DFT results

compound & space group & case & theory & remark & result \\
\hline
2×1-reconstructed Si(001) with all other surface sites terminated by H & - & reaction F* + H* → HF(g) (recombinative desorption) at facing atoms of two dimer rows (Si-F and Ge-H), 2.36 nm² cell & transition-state theory on RPBE//r²SCAN+rVV10 & r2SCAN+rVV10 missed its lab check on barriers; a state with two lone dangling bonds may have a lower, spin-polarized form & log₁₀[k(400 °C)/s⁻¹] for the barrier-crossing step -6.7; log₁₀[k(600 °C)/s⁻¹] for the barrier-crossing step -2.1; log₁₀[k(800 °C)/s⁻¹] for the barrier-crossing step 0.8; log₁₀[k(1000 °C)/s⁻¹] for the barrier-crossing step 2.8 \\
initially bare Rh(111), after adsorbing 8.0 Cl per nm² & - & reaction Cl(g) → Cl(surface), 0.75 nm² cell & rev-vdW-DF2//r²SCAN+rVV10 & r2SCAN+rVV10 missed its lab check; r2SCAN+rVV10's magnetism here may be an artefact & mean reaction energy between zero coverage and this coverage -3.20 eV \\
amorphous Ga-Zn oxide (Ga:Zn = 1:5) & - & Zn atom (bonded to 4 O; 3.41 Å from the defect) at an O vacancy holding one H (charge +1; as H on metal; the missing O was bonded to 1 Ga and 3 Zn; nearest metals Zn at 1.7 Å, Zn at 2.1 Å, Zn at 2.2 Å, Ga at 3.0 Å and Zn at 3.4 Å) & r2SCAN & not checked against measurements; a learned potential made the glass; without the cell's charged background, about 0.2 eV higher per unit of positive charge; with the core hole its sign may differ & initial-state zinc 1s core-electron binding energy minus its mean value in the film without defects -0.36 eV; initial-state zinc 1s core-electron binding energy minus that of the same atom without the defect -0.20 eV \\
monoclinic gallium sesquioxide & - & Ga-site Ir, on the Ga site with 6 O neighbours at a mean 2.00 Å, net spin 2 μB at charge +2 and 1 μB at charge +1 & HISS & - & mass-weighted atomic displacement between the relaxed +2 and +1 charge states 1.44 amu^½ Å; maximum atomic displacement between charge states +2 and +1 0.10 Å \\
tetragonal strontium titanium trioxide & - & vacant Sr site, net spin 1 μB at charge -1 and 0 μB at charge -2 & DD-r²SCAN & one charge is never the lowest (negative U); depends on the cell's size; may include a distortion of the host itself; from an extrapolated curve; such values missed their lab check & ΔE_rel at q = -1, initial geometry q = -2 1.20 eV; Huang–Rhys factor in charge state -1, starting from the geometry of charge state -2 44 \\
reaction Ni(dmap)2(g) + 2 Al(C2H5)3(g) → Ni(s) + 2 Al(C2H5)2(dmap)(g) + 2 C2H4(g) + H2(g) & - & dmap: 1-dimethylamino-2-propoxide & rev-vdW-DF2 & this method missed its lab check, putting depositions too far uphill & ΔE_rxn (electronic) -2.33 eV; reaction free energy at 200 °C with each gas at 1 bar -3.65 eV; reaction free energy at 300 °C with each gas at 1 bar -3.88 eV; reaction free energy at 400 °C with each gas at 1 bar -4.11 eV \\
the reaction SiH3CH3* → CH3* + SiH3* on Si-terminated HfSi(210) (axes b < c < a) & - & - & rev-vdW-DF2 & this method missed its lab check & intrinsic activation energy of the surface step, from the adsorbed reactant 1.12 eV; ETS − E(gas-phase reactant) -0.14 eV \\
gas-phase electron-impact dissociative ionization of Ru(CO)4·py to neutral Ru(CO)4 + pyridine⁺, with 2 electrons outgoing & - & py: pyridine & PBE0-D3(BJ)//ωB97X-D3(BJ) & not checked against measurements & thermodynamic threshold energy at 0 K 10.00 eV \\
reaction Ru(dmpd)2* + O* → Ru(CH3C(CH2)CHC(CH2)CH2)(dmpd)* + OH* on Ru(10-15) precovered with 5.9 O per nm² & - & 1.69 nm² cell, dmpd: 2,4-dimethylpentadienyl & harmonic transition-state theory on RPBE//rev-vdW-DF2 & the layer rearranges into a higher form than its reference, and a lower one may exist; the search may have missed a lower arrangement of the layer; may be too fast, as any rise to the separated fragments isn't counted & log10(kf/s⁻¹) at 200 °C, per site at unit coverages 2.1; log10(kf/s⁻¹) at 300 °C, per site at unit coverages 4.0; log10(kf/s⁻¹) at 400 °C, per site at unit coverages 5.4 \\
H3PO4-promoted hydrolytic cleavage of the Si–O bond of SiF3-OSi(NH2)3 (a cluster representing silicon oxynitride) in water & - & 3 further explicit waters, etchant at 1 mol/L, an alternative to the lowest path found, associative path & PBE0-D3(BJ)/SMD//B3LYP-D4 & this method missed its lab check; rough, as a constrained structure stands in for a saddle & largest free energy barrier at 25 °C measured from the reactants or any preceding minimum 45.8 kJ mol⁻¹ \\
gaseous BH(tBu)2 & - & name: bis(tert-butyl)borane & ωB97M-V//ωB97X-D3(BJ) & - & VIE 9.56 eV; adiabatic ionization energy 8.80 eV \\
zinc-blende gallium monophosphide & - & H-Te pair (H_i–Te_P), charge +1, spin 1/2, about Cs symmetry, nucleus: Te with 4 Ga at 2.62 to 2.66 Å and 1 H at 2.64 Å, part of the defect, 5.98 Å from the atom with the most spin & r²SCAN on HSE06 geometries & this charge is never the stable one & N↑ − N↓ in the atom's Voronoi cell 0.005 electrons \\
Ga-Zn-O in the amorphous phase (Ga:Zn at. ratio 1:1) & - & O atom (bonded to 1 Ga and 2 Zn; 3.07 Å from the defect) at an O vacancy (charge 0; the missing O was bonded to 1 Ga and 2 Zn; nearest metals Ga at 1.5 Å, Zn at 1.6 Å, Zn at 1.8 Å, Zn at 2.9 Å and Zn at 3.8 Å) & r2SCAN & not checked against measurements; a learned potential made the glass; with the core hole its sign may differ & initial-state oxygen 1s core-electron binding energy minus its mean value in the film without defects -0.28 eV; initial-state oxygen 1s core-electron binding energy minus that of the same atom without the defect 0.05 eV \\
TiF4 adsorbed on Si-terminated C54-TiSi2(111) precovered with 10.3 Cl per nm² & - & 1.36 nm² cell & rev-vdW-DF2 & the surface itself rearranges; the layer rearranges into a lower form than its reference; may include a further rebuilding of the surface & sum of net atomic Bader charges over the adsorbate -0.04 e; work function change upon adsorption, ΔΦ 0.12 eV; highest-frequency harmonic mode of the adsorbate 765 1/cm \\
clean Cu(111) & - & C atom (in CH3; bonded to 3 H, and to 3 Cu of the surface) of the adsorbed product of the step Pt(MeCp)Me3 → Pt(MeCp)Me2* + Me*, coverage 1.14 per nm² & r²SCAN on r²SCAN+rVV10 geometries & the product may have lower forms & ground-state partial charge on C from Bader analysis -0.43 e; final-state partial charge on C from Bader analysis, including the charge of the core hole -1.21 e; ΔN_Bader of the adsorbate (core-hole state minus ground state, overestimates charge transfer) 0.68 \\
wurtzite Al0.67Sc0.33N(0001) film sandwiched between Ti-terminated TiN(111) electrodes under short-circuit conditions & - & 8 cation planes thick, ordered alloy with zigzag chains of the rarer cation, rock-salt TiN strained to fit the film, abrupt single-domain model, with 1 N removed and 1 O added for each outermost cation at its top interface, polarized toward the top interface & TASK on r²SCAN+rVV10 geometries & not checked against measurements; the electrode is strained by up to 5.6%; a band edge is near the Fermi level in r2SCAN+rVV10, so carriers may spill into the film & through-thickness electric field in the film (positive along P, negative against it) -2.6 MV/cm \\
hexagonal tantalum(III) nitride & P-62m & interstitial Mo diffusion & r2SCAN & - & Bader charge on Mo at the saddle point 0.63 e; magnetic moment of Mo at the transition state 0 μ_B; V_rel (saddle point) 21.9 Å³; shortest Mo-N interatomic distance at the saddle point 2.08 Å; shortest Mo-Ta interatomic distance at the saddle point 2.26 Å \\
In-Ga-O in the amorphous phase (In:Ga at. ratio 3:1) & - & In atom (neighbours O at 2.05, 2.08, 2.11, 2.13 and 2.33 Å; nearest metal Ga at 2.99 Å; 3.94 Å from the defect) at interstitial H (charge +1; as a hydroxyl; nearest metals In at 2.4 Å, In at 2.6 Å, In at 2.6 Å, In at 2.8 Å and In at 2.9 Å) & r2SCAN & such values missed their lab check, which had only other elements; a learned potential made the glass & ¹¹⁵In nuclear quadrupole coupling constant (C_Q) 205 MHz; EFG asymmetry parameter η 0.50 \\
2×1-reconstructed Si(001) with all other surface sites terminated by Cl & - & reaction C2H2(g) → C2H2* (addition to dangling bonds; one C atom bonds to each site) at the two atoms of one dimer (bare Si and bare Si), 2.36 nm² cell & r²SCAN+rVV10 & this method missed its lab check on barriers & E(TS) − E(adsorbed reactants) 0.03 eV; E(TS) − E(separated reactants) -0.78 eV; backward energy barrier 2.52 eV \\
amorphous AlN & - & reaction Al-N + H2S → Al-SH + H-N of one molecule with one Al-N bond, at one 1.97 Å bond picked as typical, with the attacked Al bonded to 4 N, and the leaving N to 4 Al at angles of 89°, 107° and 112° to the bond & PBE0-D3(BJ) on r²SCAN+rVV10 geometries & a learned potential made the glass; the molecule falls apart with no barrier & computed Eg(Γ) of the product cell 3.36 eV \\
gas-phase dissociation Te(NH2)(NHtBu) → Te(NH2) + NHtBu & - & - & r²SCAN-D4//ωB97X-D3(BJ) & not checked against measurements & bond dissociation energy D_0 1.93 eV \\
hexagonal niobium disilicide & P6222 & vacancy-mediated Sc diffusion, on Nb's site, paired with a vacancy of Nb & RPBE on r²SCAN geometries & the same calculation in r2SCAN missed its lab check; an upper bound & extrinsic diffusion activation energy (fixed vacancy concentration) 4.53 eV \\
a 3-atom Sb cluster on Mo(110), with half a layer of O in threefold hollows (2×1) & - & lowest form found, including any reaction with the surface & RPBE & the same calculation in r2SCAN+rVV10 missed its lab check; it reacts with the surface, and a lower structure may well be missing & Eb = [n E_adatom/slab − E_cluster/slab − (n − 1) E_slab]/n 0.42 eV; Eb = (E_slab + n E_atom − E_cluster/slab)/n 2.96 eV \\
tetragonal (P42/nmc) ZrO2 co-doped with 6.25 at.% Ca and 12.5 at.% Ta (cation basis) & - & stress-free, one quasi-random Zr26Ta4Ca2O64 cell & HSE06 on r²SCAN+rVV10 geometries & not checked against measurements & computed bandgap (counting any defect levels) 5.28 eV \\